First-principles data

Q: What does r²SCAN give for ZrN [Fm-3m] (in biaxial tension in (110), equal strains in the plane, free along its normal)?
A: The Zr-N bond length (most elongated bond) under a biaxial strain of 0% is 2.293 Å, the Zr-N bond length (most elongated bond) under a biaxial strain of 0.8% is 2.311 Å, the Zr-N bond length (most elongated bond) under a biaxial strain of 2% is 2.339 Å, the Zr-N bond length (most elongated bond) under a biaxial strain of 4% is 2.385 Å, the Zr-N bond length (most elongated bond) under a biaxial strain of 6% is 2.431 Å and the Zr-N bond length (most elongated bond) under a biaxial strain of 8% is 2.476 Å.